First-principles data

Formula & System & Theory & Remark & Minimum bond distance r_min(Al–Cl) [Å] & Longest Al–Cl bond [Å] & Al–F(surf) bond length [Å] & Height relative to the topmost heavy atom of the surface before adsorption [Å] \\
\hline
F–Si(100)(2×1) with one Si–F bond per dimer atom & Al atom (bonded to 3 Cl, and to F of the surface) of intact adsorbed AlCl3, adsorption density 0.85 nm⁻² & r2SCAN+rVV10 & at best metastable, as a reacted form is lower & 2.07 & 2.12 & 1.87 & 1.0 \\